Simulation summary

## ceria (CeO2) (Fm-3m), neutral interstitial N atom (N_i), periodic cell with 24 atoms
r²SCAN results
net spin magnetic moment per cell: 1 μ_B
maximum spin magnetic moment on a single atom: 0.220 μ_B

## NaBeAs (P63/mmc), Pb substituting for Na, 1 in 8
HSE06 results
computed largest energy gap near the Fermi level: 1.148 eV
computed E_LUMO − E_HOMO: 0.000 eV
net spin magnetic moment per cell: 1 μ_B
maximum spin magnetic moment on a single atom: 0.164 μ_B

## tetragonal Ni4Cu3Zn(100) (I4/mmm), 9.9-Å-thick slab
HSE06 results
computed bandgap energy: 0.0 eV

## SnPbO3 (R-3)
LDA results
E_form: -1.6 eV/atom

## rhombohedral AgInSe2 (R-3m), Cd incorporated on the Ag sublattice (Cd_Ag), 1 in every 7 substituted
r²SCAN results
unit-cell parameter a: 3.976 Å
unit cell dimension c: 19.87 Å
mean dopant–neighbour distance over the 6 closest atoms: 2.849 Å
per-atom volume change ΔV/V0: 0.496 %

## orthorhombic MgB2C2(001) (Pnnm), 9.7-Å-thick slab
PBEsol+D3(BJ) results
remark: doubtful: it includes the strain energy of another functional's geometry
surface formation energy: 3.1 J/m2

## Ca3IrAl3Si2, (10-10) film, about 12 Å thick (on the ordered crystal's own axes), with Ba for the outermost Ca
HSEsol+SOC results
computed bandgap energy: 0.0 eV

## NbPtS4 (P2/m)
rev-vdW-DF2 results
volume: 20 Å3/atom

## monoclinic Sn5Se5S (C2/m)
PET-OMAD-S (machine-learned potential) results
E_form: -0.4 eV/atom

## monoclinic Mg2CdSe3 (Cc)
HSE12 results
hole conductivity effective mass (directional harmonic mean): 0.468 mₑ

## rhombohedral ZnIrF6 (R-3), Nb incorporated on the Ir sublattice (Nb_Ir), 1 in every 4 substituted
r²SCAN+rVV10 results
remark: doubtful: it includes the strain energy of another functional's geometry
substitutional energy: -9.1 eV

## orthorhombic Li2SiO3(110) (Cmc21), 14.0-Å-thick slab
revTPSS results
electron affinity: 1.2 eV

## wolframite-type ScNbO4 (P2/c), Cd incorporated on the Nb sublattice (Cd_Nb), 1 in every 4 substituted
r²SCAN+rVV10 results
net spin magnetic moment per cell: 3 μ_B
maximum spin magnetic moment on a single atom: 0.757 μ_B

## monoclinic Cd3Zn2S3Te2 (Cm)
PET-OMat-S (machine-learned potential) results
volume: 27 Å3/atom

## cubic ScCoGa3 (Pm-3m), neutral Ga vacancy (V_Ga) (14-fold site), periodic cell with 30 atoms
r²SCAN results
mean density of states in a window of roughly ±0.4 eV centred on EF: 0.483 states/eV per atom

## orthorhombic Ca2CdBi2(010) (Cmc21), 17.5-Å-thick slab
HISS results
IP: 3.4 eV

## monoclinic Si5C (P2/m), As incorporated on the Si sublattice (As_Si) (site 3 of 5), 1 in every 20 substituted
HSE06 results
mean density of states in a window of roughly ±0.4 eV centred on EF: 0.079 states/eV per atom

## tetragonal NaAgIn2Te4(100) (I-42m), 12.8-Å-thick slab
HSE06 results
computed bandgap energy: 1.2 eV

## MgCd3Sn2O8 (Imm2)
r²SCAN results
unit-cell parameter a: 6.325 Å
b-axis length: 6.418 Å
unit cell dimension c: 9.289 Å

## rhombohedral SnGe4S2Se3(11-20) (R3m), 7.8-Å-thick slab
PBEsol results
remark: doubtful: the cells may differ in a second way, such as a distortion that only some of them made, so their differences needn't come from the stated change
electron affinity: 4.0 eV

## tetragonal K2CuNiF6 (I4/mmm), Sr incorporated on the K sublattice (Sr_K), 1 in every 6 substituted
r²SCAN results
remark: doubtful: the cells may be in different spin or electronic states, so their differences needn't come from the stated change
net spin magnetic moment per cell: 8 μ_B

## trigonal Ti3Co2Cu(10-10) (P-3m1), 14.5-Å-thick slab
EAM (force field) results
surface formation energy: 1.9 J/m2

## V3C, (100)-oriented slab, ca. 8 Å thick
GAM results
remark: doubtful
E_vac − EF: 4.0 eV

## chalcopyrite CuAlTe2
MGGAC results
computed largest energy gap near the Fermi level: 2.032 eV
computed E_LUMO − E_HOMO: 2.032 eV
experiment: band gap = 2.06 eV

## Mg2GeO4 (Fddd), (001) surface, 13.5 Å film
rev-vdW-DF2 results
IP: 6.9 eV

## HfTiTe4 (Imma), In substituting for Hf, 1 in 4
r²SCAN results
mean density of states in a window of roughly ±0.4 eV centred on EF: 0.350 states/eV per atom

## orthorhombic KHS (Pmc21), P incorporated on the S sublattice (P_S) (site 2 of 2), 1 in every 8 substituted
HSE06 results
remark: doubtful
computed largest energy gap near the Fermi level: 1.674 eV

## tetragonal SnHg3Se4 (I-42m), Li incorporated on the Hg sublattice (Li_Hg) (site 2 of 2), 1 in every 12 substituted
PET-MAD-S 1.6 (machine-learned potential) results
substitutional energy: -2.1 eV

## tetragonal LaPdAgSn2(100) (P4/nmm), 9.1-Å-thick slab
rMS-RPBEl results
remark: doubtful: it includes the strain energy of another functional's geometry
surface formation energy: 1.0 J/m2

## MgLa2Sn9 (P4/mmm), Pb substituting for Sn (site 3 of 4), 1 in 18
HSE12s results
mean density of states in a window of roughly ±0.4 eV centred on EF: 0.431 states/eV per atom

## trigonal Pt3Cu2(10-10) (P-3m1), 9.4-Å-thick slab
HISS results
mean density of states in a window of roughly ±0.2 eV centred on EF: 0.391 states/eV per atom

## tetragonal Mn3FeNi2(110) (P4/mmm), 6.0-Å-thick slab
HISS results
remark: doubtful
E_vac − EF: 3.8 eV